HISS gives NpPd2Si2 (I4/mmm) (remark: not the ground state) a calculated VBM–CBM gap of 0.00 eV.